crystal & space group & system & experimental value & functional & remark & result \\
\hline
C38-type manganese aluminum germanide & - & - & saturation moment per atom 0.567 μB (Cu2Sb type) & PBEsol & - & net spin moment 0.61 μB per atom \\
MgZn2O3 & P3m1 & neutral Zn vacancy (site 4 of 4), 36-atom cell, from the pure elements & - & r2SCAN & - & ΔEf 6.10 eV \\
FeNiB2 & P21/m & (010) surface, 6.0 Å film & - & PBEsol & doubtful & mean nearest-neighbor separation 1.909 Å; slab thickness d between the centres of the outermost atoms 4.436 Å; smallest interatomic separation 1.752 Å \\
NiAs-type CrTe & P63/mmc & - & ordered moment 2.45 μB (NiAs type, for Cr) & PBE & - & DOS within ~0.2 eV of EF 0.667 states/eV per atom; average vF 3.714 10⁵ m/s; electron spin polarization in an energy window around EF 36.88 %; largest atomic spin magnetic moment 3.485 μ_B \\